Computed values

## TcNa2O4 (Fd-3m, #227)
HSE06 hybrid DFT results
calculated band-gap energy: 1.47 eV